[WC] Hf3ZrBi2As2 [P3m1], (11-20) surface, 9.8 Å film: work function = 3.90 eV
[r2SCAN meta-GGA] SrCo3B2 [P6/mmm], V_{Sr}^0 defect, calculated in a cell of 36 atoms: density of states within about 0.4 eV of the Fermi level = 0.426 states/eV per atom
[vdW-DF-cx] (001)-oriented HfNbSn surface [I4/mmm], thickness t = 15.2 Å (remark: doubtful: it includes the strain energy of another functional's geometry): surface energy = 1.38 J/m2
[DFT (PBEsol)] KHgSe, (001) slab, film thickness ~7 Å, plane indexed on the ordered lattice, Rb replacing the outermost K atoms: mean distance to the nearest neighbour = 2.941 Å, height between the outermost atoms = 4.657 Å, distance from a replaced site to the nearest atom of the rest of the film = 3.298 Å
[MACE-MPA-0 (machine-learned potential)] ZnHfN2 [I-42d], C_{N} defect, 1 in every 16 substituted: substitution energy = 2.74 eV
[DFT (PBEsol)] BaAl2S4 [Cccm]: mean electron effective mass = 0.73 m_e
[DFT (PBEsol)] (010)-oriented AuAg4Al surface [Cmmm], thickness t = 12.5 Å: surface energy = 1.19 J/m2
[HISS] Sr2RuRhGe2 [P-4m2], Rh_{Ge}^0 defect, calculated in a cell of 24 atoms: density of states within about 0.4 eV of the Fermi level = 0.325 states/eV per atom
[vdW-DF2] (311)-oriented Cu2O surface [Pn-3m], thickness t = 3.8 Å: ionization energy = 5.38 eV; vs experimental value: Cu2O (Pn-3m): ionisation energy 5.15 eV (photoemission threshold)
[rev-vdW-DF2] (110)-oriented ZnGaBi surface [F-43m], thickness t = 9.3 Å (remark: doubtful: it includes the strain energy of another functional's geometry): surface energy = 0.44 J/m2
[r2SCAN+SOC] Ba4As [R-3m], Sr_{Ba} defect (12-fold site), 1 in every 28 substituted (remark: doubtful: it includes the strain energy of another functional's geometry): substitution energy = -0.05 eV
[r2SCAN meta-GGA] NiCu [R-3m]: volume = 10.9 Å³/atom
[DFT (PBEsol)] NbCoTe2 [Cmce], 2D slab, 2-layer: density of states within about 0.2 eV of the Fermi level = 0.812 states/eV per atom
[DFT (PBEsol)] CsBr2 [I4/mmm]: volume = 43.0 Å³/atom
[HSE06 hybrid DFT] (110)-oriented YSc2Al surface [P4mm], thickness t = 4.7 Å: density of states within about 0.2 eV of the Fermi level = 0.896 states/eV per atom
[DFT (PBEsol)] Sc4AuAg2In [R-3m], V_{Au}^0 defect, vs. pure elements, 32 atoms/cell: formation energy = 2.70 eV
[HSE06 hybrid DFT] AgHgF6 [P-1]: density of states within about 0.4 eV of the Fermi level = 0.121 states/eV per atom
[HSE06 hybrid DFT] C15 NbCr2 [Fd-3m], Cd substituting for Nb, 1 in 8: substitution energy = 1.14 eV
[r2SCAN meta-GGA] RbFeGaF6 [P312], V_{F}^0 defect, calculated in a cell of 27 atoms: net spin moment of the cell = 13 μB, largest spin moment on one atom = 3.758 μB
[BEEF-vdW] (100)-oriented Co2PtNi4 surface [Imm2], thickness t = 6.3 Å: net magnetic moment = 0.98 μB/atom
[r2SCANh] Hf3ZrS5Te3 [Pm], V_{S}^0 defect (site 2 of 5), calculated in a cell of 24 atoms (remark: doubtful: the moment doesn't fit the electron count, so bands are partly filled on this k-mesh): calculated gap between filled and empty levels = 0.000 eV, net spin moment of the cell = 1.5 μB, largest spin moment on one atom = 0.228 μB
[HISS] Y3Ru2Ni [P4/mmm]: calculated band gap = 0.00 eV
[HSE06 hybrid DFT] Ti2TaMo3 [P3m1], (11-20) surface, 6.8 Å film: density of states within about 0.2 eV of the Fermi level = 0.739 states/eV per atom
[DFT-LDA] CsGaBiH [P3m1] (remark: doubtful: it includes the strain energy of another functional's geometry): formation energy = -0.33 eV/atom
[rev-vdW-DF2] Hf4VC5, (001) slab, approximately 11 Å thick, {100} in cubic notation: calculated band gap = 0.00 eV
[DFT (PBEsol)] Ba3Rh2BiO9 [P-3m1], O_{i}^0 defect, calculated in a cell of 30 atoms (remark: doubtful: the moment doesn't fit the electron count, so bands are partly filled on this k-mesh): calculated widest gap near the Fermi level = 0.278 eV, calculated gap between filled and empty levels = 0.000 eV
[DFT (PBEsol)] Al4N2PSb [Amm2]: volume = 16.0 Å³/atom
[DFT (PBEsol)] ordered Cd0.75Hg0.25Te [P3m1]: volume = 34.3 Å³/atom
[WC] Mg5Zn [R32], Ga_{Zn} defect, 1 in every 8 substituted (remark: doubtful: it includes the strain energy of another functional's geometry): substitution energy = -0.34 eV
[SCAN+rVV10] Ca2BeN2 [I4/mmm], C_{N} defect, 1 in every 10 substituted: net spin moment of the cell = 1 μB, largest spin moment on one atom = 0.324 μB
[r2SCAN meta-GGA] Cd5OS4 [I-4m2], P_{S} defect (site 2 of 2), 1 in every 12 substituted: substitution energy = 2.59 eV
[vdW-DF] (100)-oriented PtNi6Zn2 surface [C2/m], thickness t = 15.1 Å: net magnetic moment = 0.25 μB/atom